DFT results

According to HSE06@PBE, a (001) slab of monoclinic Ge1 N2 O1 Si1 [P2₁, no. 4] (slab thickness = 9.6 Å) has a theoretical smallest direct gap of 4.409 eV.